First-principles data

monoclinic Te5Br2 [C2/c, No. 15] by r2SCAN+rVV10 -> computed least direct gap 0.80 eV, computed band gap with spin-orbit coupling 0.68 eV
orthorhombic AcCuZr2N4 [Cmcm, No. 63] by r²SCAN -> computed least direct gap 0.37 eV, computed band gap with spin-orbit coupling 0.32 eV
BaCdO2 [Pnma] by HSE06 -> computed least direct gap 2.37 eV, computed band gap with spin-orbit coupling 2.26 eV
Ba2YScTe5 [Cmc21] by HSE06 -> computed least direct gap 1.83 eV, computed band gap with spin-orbit coupling 1.39 eV, computed least direct gap with spin-orbit coupling 1.64 eV
tetragonal Li2HfTiIr2Ge2 [P-4m2, No. 115] by r²SCAN -> computed least direct gap 1.83 eV, computed band gap with spin-orbit coupling 1.25 eV
tetragonal AlAsS4 [I-4, No. 82] by r2SCAN+rVV10 -> computed least direct gap 2.19 eV
trigonal RbKTeF6 [P3, No. 143] by HSE06 -> computed least direct gap 6.37 eV, computed band gap with spin-orbit coupling 6.03 eV, computed least direct gap with spin-orbit coupling 6.17 eV
triclinic MgMnF5 [P-1, No. 2] by HSE06 -> computed least direct gap 3.95 eV
RbSeH [P21/m] by r2SCAN+rVV10 -> computed least direct gap 3.12 eV
orthorhombic HgZnTe2 [Pmc21, No. 26] by r2SCAN+rVV10 -> computed least direct gap 0.55 eV, computed band gap with spin-orbit coupling 0.33 eV
monoclinic La4MgTe7 [Cm, No. 8] by r2SCAN+rVV10 -> computed least direct gap 1.01 eV, computed band gap with spin-orbit coupling 0.50 eV
monoclinic Na2CeInTe4 [P2/m, No. 10] by HSE06 -> computed least direct gap 0.64 eV
orthorhombic KPrF4 [Pnma, No. 62] by HSE06 (remark: 4f levels left out) -> computed least direct gap 9.47 eV
CaBrCl [P3m1] by HSE06 -> computed least direct gap 6.31 eV, computed band gap with spin-orbit coupling 6.13 eV
CaYO2Cl [C2/m] by HSE06 -> computed least direct gap 5.51 eV, computed band gap with spin-orbit coupling 5.51 eV
zinc-blende CoO [F-43m] by GW (G0W0@r2SCAN) -> computed least direct gap 1.10 eV, computed band gap with spin-orbit coupling 1.05 eV, quasiparticle weight at valence top 0.62, quasiparticle weight at conduction bottom 0.78